Calculated properties

| compound | case | theory | ionization energy [eV] |
|---|---|---|---|
| ordered W0.5Mo0.5S2 | freestanding sheet, uniaxial strain ε_yy = +0.75%, y in-plane and ⊥ shortest lattice vector | DFT (PBE) | 5.83 |